DFT results

When NiPt (No. 221) (at 1.5 GPa) is calculated with GGA-PBE (remark: doubtful: it includes the strain energy of another functional's geometry), the enthalpy relative to the CuPt type structure is 41.22 meV/atom.